formula; space group; system; method; remark; result
surface reaction HCN_ads → CH_ads + N_ads on CoAl(110), Al/Co termination; -; -; RPBE//rev-vdW-DF2; -; "forward activation barrier from the adsorbed reactant 1.61 eV; TS energy vs. gas-phase reactant 0.14 eV"
WAl12; Im-3; -; rev-vdW-DF2; -; atomic volume 16.8 Å^3/atom
polar orthorhombic (Pca21) ZrO2 with Ca on 3.12% of the cation sites and compensating vacancies on 1.56% of the O sites; -; (001) film at -1% biaxial strain, one quasi-random Zr31CaO63 cell, single domain, axis 1 the long one and 3 along the polarization as counted from fluorite; r²SCAN+rVV10; not checked against measurements; "C44 85 GPa; C55 86 GPa; C66 123 GPa"
the reaction cyclo[CCHCH(O)CHCHCH]* + O* → cyclo[CCH(O)CHCCHCH]* + OH* on W(110); -; -; harmonic transition-state theory on r²SCAN+rVV10//rev-vdW-DF2; the same calculation in rev-vdW-DF2 missed its lab check on barriers; "log10 of the forward rate constant in site⁻¹ s⁻¹ at 200 °C and unit coverages -8.9; log10 of the forward rate constant in site⁻¹ s⁻¹ at 300 °C and unit coverages -5.0; log10 of the forward rate constant in site⁻¹ s⁻¹ at 400 °C and unit coverages -2.3; lg(k_rev/s⁻¹) at 300 °C, site-normalised, unit coverages 7.6"
gas-phase reaction Zn(acac)2(AsH3) → Zn(acac)2 + AsH3; -; acac: acetylacetonato; ωB97M-V//PBE0-D3(BJ); "not checked against measurements; a ligand is only loosely held"; "BDE at 298 K 12.4 kJ/mol; reaction Gibbs energy, ΔrG, at T = 298 K and p = 1 bar -20 kJ/mol; reaction Gibbs energy, ΔrG, at T = 500 K and p = 1 bar -45 kJ/mol; reaction Gibbs energy, ΔrG, at T = 700 K and p = 1 bar -70 kJ/mol"
Ir(111) (clean surface); -; C atom (bonded to 2 H, O and C) of intact adsorbed EtOH, adsorbate coverage of 0.98 per nm²; RPBE ΔSCF on r²SCAN+rVV10 geometries; -; C 1s core-level binding energy (CLBE, Fermi-level reference, aligned to one measured peak) 285.99 eV
vacuum-separated HfO2 (100) slab containing 6 cation planes and constructed from the antipolar orthorhombic structure (space group Pbca); -; Miller indices referred to a 10.0 × 5.2 × 5.0 Å cell, NH substituted for O, 1 per 26 Å² surface cell on each side; PBEsol on r²SCAN+rVV10 geometries; "not checked against measurements; sensitive to the arrangement of H"; absolute electrostatic potential energy difference between the vacuum regions on either side of the slab 0.01 eV
Ge–O bond cleavage in Ge(OH)2F-OGe(OH)3 (a cluster model of GeO2) by HF in aqueous solution; -; associative pathway, 3 additional explicit waters, etchant concentration 1 mol/L; ωB97M-V/C-PCM//B3LYP-D4; this method missed its lab check; "Gibbs free energy of association of the separated reactants into the reactant complex at 25 °C 21.4 kJ/mol; free energy of TS1 (Ge–F formation with H transfer) relative to the isolated reactants at 25 °C 17.7 kJ/mol; ΔG of the first intermediate (adduct) vs. separated reactants at 25 °C 8.0 kJ/mol; ΔG of the second intermediate vs. separated reactants (adduct, 25 °C) 2.1 kJ/mol; Gibbs energy of the third activated complex (Ge-O bond forming) minus the summed Gibbs energies of the individual reactants at 25 °C 6.0 kJ/mol; free energy of adduct intermediate IM3 with respect to the isolated reactants at 25 °C -5.5 kJ/mol"
adsorbed CH3CH2CH2CH2 on Al-terminated θ-CuAl2(001); -; -; optB88-vdW//rev-vdW-DF2; the same calculation in rev-vdW-DF2 missed its lab check; E_form using CH4 gas and H2 gas as references 1.88 eV
a-InGaZnO4 (cooling rate 3 K/ps); -; "Zn atom (neighbours O at 2.00, 2.03, 2.05 and 2.23 Å; H at 1.79 Å; nearest metal In at 2.93 Å; 1.79 Å from the defect) at interstitial H (charge -1; as H on metal; nearest metals Zn at 1.8 Å, In at 1.9 Å, Zn at 2.5 Å, In at 3.4 Å and Zn at 3.5 Å)"; r²SCAN ΔSCF; "not checked against measurements; a learned potential made the glass; usually not the lowest form at this charge; includes a lasting rearrangement of the glass; without the cell's charged background, about 0.2 eV higher per unit of positive charge"; Zn 2p BE shift vs. mean Zn BE of the defect-free film 0.12 eV
process e⁻ + ZrCl(OH) → ZrCl⁻ + OH (DEA, gas phase); -; -; PBE0-D3(BJ)//ωB97X-D3(BJ); "not checked against measurements; a ground state's spin is unsure"; reaction threshold energy from thermochemistry at 0 K 4.56 eV
freestanding (110)-oriented monoclinic Hf0.5Zr0.5O2 (P21/c) thin film with a thickness of 8 cation layers; -; ordering: alternating Hf/Zr planes, biaxial strain: +1.5%, adsorbates: none; r²SCAN+rVV10; not checked against measurements; "layer-averaged cation Bader charge (cation layer 7, numbered from the side with the higher vacuum level) 2.65 e; layer-averaged cation Bader charge (cation layer 8, numbered from the side with the higher vacuum level) 2.59 e"
second transition state in the aqueous cleavage of the Si-O bond of Si(OH)3-OTi(OH)3 (a cluster model of a silicate of Ti) by OH⁻; -; "3 further explicit waters, etchant at 1 mol/L, associative path; at this point: Si-O breaks"; B3LYP-D4/C-PCM; -; "Si–O distance to the leaving group 2.147 Å; imaginary frequency (absolute value) 148 cm^-1"
CaCu2Sn2; C2/m; r2SCAN structure, axes b < c < a; LAK; -; vF (Fermi-surface average) 8.64 ×10⁵ m/s
initially bare Al(100), after adsorbing 18.9 Cl per nm²; -; removal of one surface atom as AlCl3(g), 1.27 nm² cell; r²SCAN+rVV10; "not checked against measurements; a rebuilt layer, which a real surface needn't reach; an upper bound"; E_removal (easiest site found, any ligands from the surface) -0.26 eV
the aqueous cleavage of the Si-O bond of Si(OH)2(O⁻)-OSiH3 (a cluster model of SiO2 in an alkali) by OH⁻; -; 3 further explicit waters, etchant at 1 mol/L, associative path; PBE0-D3(BJ)/SMD//B3LYP-D4; "this method missed its lab check; continuum solvation is poor at so high a charge"; "free energy of activation ΔG_act (25 °C, max. rise from reactants or any prior minimum) 61.1 kJ/mol; per-bond log10 TST rate (rate in s⁻¹) for 1 M etchant at T = 25 °C 2.1"